Simulation summary

At the r2SCAN+rVV10 level, the reaction O-SiH2(NEt2)* + H → O-SiH2(NEtCHMe)* + H2 (hydrogen abstraction by a radical; following O-H* + SiH2(NEt2)2 → O-SiH2(NEt2)* + HNEt2; the grafted Si is bonded to one O of the surface) on α-cristobalite SiO2(101) with 4.9 single silanols per nm² (1.63 nm² cell) (remark: not checked against measurements) shows an activation energy from the adsorbed state of 0.02 eV, a transition-state energy relative to the separated reactants of -0.05 eV, a transition-state energy relative to the adsorbed products of 0.54 eV and an overall Ea (max. rise from any state to a later state, incl. desorption) of 0.04 eV.
At the r2SCAN+rVV10 level, the etch step *ZnF + HF(g) → *ZnF-F + H (on 1 O) (HF splitting its H-F bond; once the site has reacted with 1 HF) on unpassivated surface of amorphous InGaZnO4 (at a site with one Zn that starts bonded to F at 1.96, O at 1.96, O at 1.98 and O at 2.04 Å, 1.16 nm² cell) (remark: not checked against measurements; no saddle was found; one patch of a glass that a learned potential made; the barrier from the intact adsorbed state is unknown; the reference surface relaxed to a lower form) shows an energy barrier measured from the path's initial state of 0.00 eV.
At the HSE06-D3(BJ)//r2SCAN+rVV10 level, the etch step (*Si)(*SiH)SiF2 + HF(g) + HF(g) → (*SiH)SiF3 + *SiH + HF(g) (HF breaking the Si-Si back bond, with a second HF as the proton's relay; once the site has reacted with 1 HF) on (110) surface of silicon with every outermost atom terminated by a single hydrogen atom (1.25 nm² slab model) (remark: r2SCAN+rVV10 missed its lab check on barriers; a higher saddle may lie on the way) shows an activation energy from the adsorbed state of 1.53 eV, a transition-state energy relative to the separated reactants of 0.87 eV and a reverse activation energy from an intermediate of 2.84 eV.
At the HSE06-D3(BJ)//r2SCAN+rVV10 level, the reaction O-H* + SiMe3(NMe2) → O-SiMe3* + HNMe2 (SiMe3(NMe2) = (dimethylamino)trimethylsilane) on GaN(0001) fully covered by OH and H2O in a 3:1 ratio, one per top Ga site (slab cell with a surface area of 1.05 nm²) (remark: r2SCAN+rVV10 missed its lab check on barriers; the polar slab has an unscreened field; the saddle may be that of another motion; the slab has a lower form) shows an activation barrier from the adsorbed state of 1.36 eV and a transition-state energy relative to the separated reactants of 0.69 eV.
At the r2SCAN+rVV10 level, the reaction HfCl3* → HfCl2* + Cl* (further dissociation; following HfCl4 → HfCl3* + Cl*; the grafted Hf is bonded to three O of the surface) on (101)-oriented anatase TiO2 with a clean surface (lateral cell area of 1.16 nm²) (remark: not checked against measurements) shows a reaction barrier of 0.09 eV and a reverse barrier height Eb,rev of 0.02 eV.
At the rev-vdW-DF2//r2SCAN+rVV10 level, the reaction MoF6 → MoF5* + F* (dissociative adsorption) on clean Mo(110) (lateral cell area of 1.12 nm²) (remark: r2SCAN+rVV10 missed its lab check on barriers; a barrierless path may exist; a higher saddle may lie on the way; a lower path may exist; a structure isn't fully relaxed; other bonds change too; the path was followed in a higher electronic state; the saddle covers only a later part of the step) shows an activation barrier from the start of the path of 2.48 eV, a transition-state energy relative to the separated reactants of -2.72 eV and a reverse barrier height Eb,rev of 2.15 eV.
According to rev-vdW-DF2//r2SCAN+rVV10, the ligand transfer F* + BBr3 → Br* + BFBr2, which hands Br to the added Al atom (originally bonded to 5 F) on α-AlF3(01-12) with one added AlF3 unit (1.92 nm² cell) (remark: r2SCAN+rVV10 missed its lab check on barriers; the barrier may be largely the molecule's release from another site) has an activation energy from the adsorbed state of 0.84 eV, a transition-state energy relative to the separated reactants of 0.27 eV, an ETS − E_products(ads) of 1.11 eV and an overall activation barrier including product desorption (maximum energy increase from any state to a subsequent one) of 0.84 eV.
At the r2SCAN+rVV10 level, the etch step H(g) → H (on its neighbour Si), with the surface's Ge-Si parted (the first reaction of H• near the Ge-Si dimer bond of (*Si)2(*SiH)GeH) on Si0.5Ge0.5(100)-(2×1), with one H on each dimer atom (reactant-state bonds at one Si centre: r(Si–H) = 1.49 Å, r(Si–Ge) = 2.38/2.39/2.44 Å, cell area = 1.22 nm²) (remark: this method missed its lab check on barriers; another bond may react more easily; no saddle was found; one random arrangement of the alloy; semilocal DFT tends to lower or remove radicals' barriers) shows an activation barrier relative to the initial state of 0.00 eV.
At the ωB97M-V//r2SCAN+rVV10 level, the reaction Hf(NO3)4 → Hf(NO3)3* + NO3* on amorphous WO3 with 4.1 OH/nm² (model of the native oxide on W) (slab cell with a surface area of 1.46 nm²) (remark: r2SCAN+rVV10 missed its lab check on barriers; one patch of a glass that a learned potential made; the saddle covers only part of the step) shows an activation barrier from the adsorbed state of 0.66 eV and a transition-state energy relative to the separated reactants of -0.79 eV.
According to r2SCAN+rVV10, the reaction Si-O + HF → Si-F + H-O of one molecule with one Si-O bond in amorphous Hf2Si2O5N2 (mean over 2 typical bonds) (remark: barely checked against measurements; a learned potential made the glass; probably about 0.2 eV too low, to judge by coupled cluster on molecules; the search is unsure in glasses with a metal; many such bonds gave no path; the molecule may have easier ways to react; at some sites the attacked bond doesn't fully break; at some sites a higher saddle may lie on the way; at some sites it includes the molecule's move from another atom, where it may react more easily) has an energy barrier relative to the most stable pre-reaction complex at the bond of 1.30 eV.
According to r2SCAN+rVV10, the ligand transfer F* + Si(CH3)3(NMe2) → NMe2* + SiF(CH3)3, which hands NMe2 to a top Al atom (originally bonded to 3 O and 3 F) on fluorinated α-Al2O3(0001), with 15.3 F per nm² (1.37 nm² cell) (remark: this method missed its lab check on barriers; a higher saddle may lie on the way; a surface atom is also pulled from its site) has an activation energy from the adsorbed state of 2.54 eV, a transition-state energy relative to the separated reactants of 2.05 eV and an ETS − E_products(ads) of 0.50 eV.
At the optB88-vdW//r2SCAN+rVV10 level, the reaction pyridine → C5H5N* (in which its C bonds to the surface's O) on non-crystalline RuO2 skin on Ru(0001) carrying 3.8 OH groups per nm² (native oxide of ruthenium, modelled) (slab cell with a surface area of 1.57 nm²) (remark: r2SCAN+rVV10 missed its lab check on barriers; a higher saddle may lie on the way; includes a rearrangement of the surface; its electronic state is in doubt; one patch of a glass that a learned potential made) shows an activation barrier from the adsorbed state of 1.94 eV.